Computed values

Formula	Space group	Case	Theory	Remark	Result
crystalline SiGe (F-43m) containing 6.25 B_Si impurities per hundred Si sites (1.5×10²¹ cm⁻³)	-	non-SOC calculation, ordered alloy host at its undoped r2SCAN lattice constants, periodic neutral impurity array	LAK on r2SCAN geometries	not checked against measurements	host-core-aligned shift of the valence band maximum (VBM) with doping 0.141 eV; spectral weight retained by the valence band edge 99 %; B character at the top of the valence band 3.5 %; ΔE_CBM (doped minus undoped, host cores aligned) 0.121 eV; band-unfolding weight of the CBM state 99 %; B contribution to the conduction band minimum 1.4 %
TiSi2	#70	substitutional Ge on the Ti site (Ge_{Ti}), Δμ_i ≤ 0 and vacancy E_f ≥ 0 as the only bounds on the rich limits, no limits from other compounds	r2SCAN	not checked against measurements	Ge impurity formation energy in the Ti-rich limit, referenced to bulk Ge 5.08 eV; Ge impurity formation energy in the Si-rich limit, referenced to bulk Ge 3.49 eV
clean α-Al2O3(0001) slab	-	surface O atom (bonded to 2 Al, and to C of the adsorbate; 0.1 Å above the adsorbate-free surface's top heavy atom) beside intact adsorbed hexafluorobutadiene, coverage 0.73 × 10¹⁴ cm⁻²	PBEsol ΔSCF on r2SCAN+rVV10 geometries	its lab check passed, but had no case like this	BE(O 1s) relative to E_vac of the surface prior to adsorption (single-line experimental calibration) 537.94 eV; binding energy offset of the oxygen 1s photoemission peak from the substrate's own peak 2.48 eV
hexagonal 2H-WS2 (P63/mmc) with S sites 2.08% occupied by Cl (7.7×10²⁰ dopants/cm³)	-	layered bulk, neutral dopants in a periodic supercell, undoped r2SCAN+rVV10 lattice parameters, without SOC	r2SCAN on r2SCAN+rVV10 geometries	the same calculation in HSE06 missed its lab check; the sampled k-points may miss some valleys	optical effective mass m*_opt of the dopant-free host with as many extra electrons and a uniform neutralizing background 0.621 m_0; bare plasma frequency ω_p of the dopant-free host with equally many electrons in jellium 1.30 eV
gaseous Ga(C8H19N2)Cl2 (C8H19N2 has SMILES CN(C)CC[N-]C(C)(C)C)	-	from the crystal with space group P21, 2 formula units per primitive cell, hypothetical packing copied from the Al analogue	rev-vdW-DF2	-	electric dipole moment 6.04 D; mean Ga–Cl bond distance 2.186 Å; mean Ga–N bond distance 1.984 Å
the gas-phase reaction Zr(SiH3)(OMe)3 → Zr(OMe)3 + SiH3	-	-	ωB97M(2)//PBE0-D3(BJ)	not checked against measurements	BDE_298 257.5 kJ/mol
the reaction PF3* → PF2* + F* on Si-terminated MnP-type RhSi(011) (axes b < a < c)	-	-	RPBE//rev-vdW-DF2	-	activation barrier relative to the adsorbed reactant 0.61 eV; E_a,app (from the gas-phase reactant) 0.03 eV
amorphous oxide with a metal composition of In:Ga:Zn = 2:1:3	-	In atom (with a share of the trapped electrons; neighbours O at 2.02, 2.23, 2.50 and 2.57 Å; H at 2.39 Å; nearest metal Zn at 2.46 Å; 1.86 Å from the defect) at an O vacancy holding one H (charge -1; as H on metal; the missing O was bonded to 1 In, 1 Ga and 2 Zn; nearest metals In at 1.9 Å, Ga at 1.9 Å, Zn at 2.4 Å, Zn at 2.4 Å and Zn at 3.4 Å)	HSE06 on r2SCAN geometries	such values missed their lab check, which had only other elements; a learned potential made the glass; it may ionize in a larger cell; metals trap two of the electrons, and in HSE06 such forms are almost never as stable as charge +1	C_Q (e²qQ/h) of ¹¹⁵In -595 MHz; asymmetry parameter η of the electric field gradient tensor 0.46
clean (0001) surface of ruthenium	-	reaction SiMe2(NMe2)2 → SiMe2(NMe2)* + NMe2* (SiMe2(NMe2)2 = bis(dimethylamino)dimethylsilane), surface cell area 1.01 nm²	RPBE//r2SCAN+rVV10	r2SCAN+rVV10 missed its lab check on barriers	activation energy E_a referenced to the adsorbed state 0.85 eV; transition-state energy relative to the separated reactants 1.70 eV
amorphous In-Zn-O with In:Zn = 1:5	-	O atom (bonded to 4 Zn; 3.73 Å from the defect) at interstitial H (charge +1; as a hydroxyl; nearest metals Zn at 2.4 Å, Zn at 2.5 Å, Zn at 2.5 Å, Zn at 2.6 Å and Zn at 2.7 Å)	LAK on r2SCAN geometries	such values missed their lab check; a learned potential made the glass; includes a lasting rearrangement of the glass	¹⁷O C_Q -2.10 MHz
bcc Mo	-	substitutional Cr atom (Cr_{Mo})	r2SCAN	the same calculation in PBEsol missed its lab check	defect relaxation volume -3.5 Å3; biaxial strain coefficient of the formation energy, (110) plane, tensile strain positive 66 meV/%; slope of defect formation energy vs. axial tensile strain, uniaxial stress in the [100] direction 30 meV/%
gas-phase reaction WOBr → WO + Br	-	-	a collision-limit estimate on ωB97M(2)//PBE0-D3(BJ) with Lindemann falloff	not checked against measurements; spin-orbit coupling is treated only roughly; a ground state's spin is unsure	upper-limit log10 k (k in s⁻¹) at 300 °C with 100 Pa of N2 as bath gas -24.7
O/TiN(111) (1 ML in bulk-continuation N sites, 1/3 of the O present as OH)	-	surface Ti atom (bonded to 3 O, and to F of the adsorbate; 0.6 Å above the adsorbate-free surface's top heavy atom) beside adsorbed atomic F, coverage 1.08 × 10¹⁴ cm⁻²	PBEsol ΔSCF on r2SCAN+rVV10 geometries	its lab check passed, but had no case like this; an idealized termination; a bond of the surface opens	binding energy offset of the titanium 2p3/2 photoemission peak from the substrate's own peak 1.16 eV
amorphous In-Ga-O with In:Ga = 1:1	-	Ga atom (bonded to 5 O at 1.88 to 2.03 Å), quenched sample no. 1, free of defects	r2SCAN with semicore states	such values missed their lab check; a learned potential made the glass	⁷¹Ga NMR quadrupolar coupling parameter C_Q -10.2 MHz
BeAu2	#139	-	RPBE + Boltzmann transport	the same calculation in r2SCAN missed its lab check	a-axis phonon-limited resistivity at 373 K 11.8 μΩ-cm; c-axis phonon-limited resistivity at 373 K 11.6 μΩ-cm; directionally averaged electron-phonon resistivity at 373 K 11.7 μΩ-cm
reaction CH2C(O)CCO* + O* → CHC(O)CCO* + OH* on the Ir(211) surface	-	-	rev-vdW-DF2	-	stretched C-H bond length in the TS geometry (bond breaking) 1.51 Å; forming H-O bond distance at the TS 1.19 Å; absolute value of the transition-state imaginary frequency, frozen slab 1441 cm^-1; net Bader charge of the adsorbate at the transition state -1.53 e; zero-point energy contribution to the forward activation barrier -0.15 eV